DFT results

Within PBEsol, MgCdTe2 in P3m1 (at a pressure of 2 GPa) is found to have a lowest optical phonon at the zone centre (negative if imaginary) of 26.74 cm⁻¹, a mean electronic relative permittivity of 6.884 and a long-wavelength refractive index (mean over directions) of 2.624.
Within HSE06@PBE, In3AlN4 in Pm is found to have a calculated band gap of 1.2 eV.